Crystal, Symmetry, System, Theory, Remark, Result
Fe8Co2Si, C2/m, "(100) surface, 13.7 Å film", GGA-PBEsol, -, surface energy σ 3.1 J m-2
V4W5, "I4/mmm, #139", -, DFT-LDA, -, D(E) averaged from about 0.2 eV below to about 0.2 eV above EF 0.711 states/eV per atom
Zn6S5Se, C222, "neutral Se interstitial, 24-atom cell, from the pure elements", MACE-MPA-0 (machine-learned potential), -, energy of formation 2.6 eV
Sc2S2Te, "Immm, #71", "(010)-oriented surface, 5.1 Å thick film", DFT-LDA, -, valence band maximum below the vacuum level 5.9 eV
ZnAl2Se4, "I-42m, #121", "Sn-for-Al substitution, 1/10 substitution", HSE, doubtful: it includes the strain energy of another functional's geometry, energy of substitution 2.4 eV
BeCd2O3, Cmc21, "(110) surface, 10.0 Å film", HSE, -, theoretical band-gap energy 1.8 eV
LaPrSc2Pt4Ge4, "C2/m, #12", -, GGA-PBEsol, -, calculated density 10.45 g cm⁻³; mean nearest-neighbour (NN) spacing 2.680 Å; unit-cell edge length a 15.86 Å; b 4.345 Å; lattice constant c 7.550 Å; angle β between the conventional lattice vectors a and c 118.4 degrees
ζ-Cu10Sn3, "P6_3/m, #176", -, r2SCAN+SOC, doubtful: it includes the strain energy of another functional's geometry, formation energy per atom 0.0 eV/atom
ordered SnS1.25Te0.75, "Pm, #6", -, HSE06+D3(BJ), -, D(E) averaged from about 0.4 eV below to about 0.4 eV above EF 0.084 states/eV per atom
Ti6Ga2P, "P-62m, #189", "Zr-for-Ti substitution (12-fold site), 1/18 substitution", r²SCAN, -, "unit-cell edge length a 6.988 Å; lattice constant c 3.440 Å; doped-site bond distance d_avg, averaged over the 12 nearest neighbours 2.896 Å; ΔV/V (per-atom volumes) 1.688 %"
Hf3RuZn2, "P4/mmm, #123", "(110)-oriented surface, 6.9 Å thick film", GGA-PBEsol, -, work function φ 4.3 eV
HfNiSi2, "P4/nmm, #129", "Pt-for-Ni substitution, 1/8 substitution", DFT-LDA, -, D(E) averaged from about 0.4 eV below to about 0.4 eV above EF 0.585 states/eV per atom
ordered PbS0.625Se0.375, "Pm, #6", "neutral missing Se atom (site 3 of 3), supercell size: 32 atoms", GGA-PBEsol, doubtful, total spin moment per cell 0.208 μB; largest local magnetic moment (spin contribution) 0.023 μB
Co2PtNi3, "R-3m, #166", -, OFR2, -, total magnetic moment per atom 1.0 Bohr magnetons per atom
VCr2Mn, "I4/mmm, #139", "Ni-for-Mn substitution, 1/8 substitution", GGA-PBEsol, doubtful, total spin moment per cell 0.840 μB
TaAg3, P4/mmm, -, MN12-L, -, theoretical band-gap energy 0.0 eV
NbV2Mo, "P4/mmm, #123", "(110)-oriented surface, 4.3 Å thick film", HSE, -, D(E) averaged from about 0.2 eV below to about 0.2 eV above EF 1.129 states/eV per atom
Pd5AgZn4, "P4/mmm, #123", "(110)-oriented surface, 8.2 Å thick film", r2SCAN+rVV10, -, work function φ 4.6 eV
Ir2SbAsS2, "P2_1, #4", -, rSCAN, doubtful: it includes the strain energy of another functional's geometry, formation energy per atom -0.6 eV/atom
Ta3Co2Cu, "P4/mmm, #123", -, BEEF-vdW, -, D(E) averaged from about 0.4 eV below to about 0.4 eV above EF 1.014 states/eV per atom
As3Se4, "R-3m, #166", -, HSE06+D3(BJ), -, D(E) averaged from about 0.2 eV below to about 0.2 eV above EF 0.375 states/eV per atom
Nb4Mn5Al, "P4/mmm, #123", -, GGA-PBEsol, -, D(E) averaged from about 0.4 eV below to about 0.4 eV above EF 0.822 states/eV per atom; near-EF spin polarization -27.99 %; largest local magnetic moment (spin contribution) 0.637 μB
YNi4ZnSn2, "R-3m, #166", "(11-20)-oriented surface, 10.5 Å thick film", HSE, -, theoretical band-gap energy 0.0 eV
orthorhombic LuFeO3, -, "(100)-oriented surface, 8.3 Å thick film", r2SCAN+rVV10, -, valence band maximum below the vacuum level 4.9 eV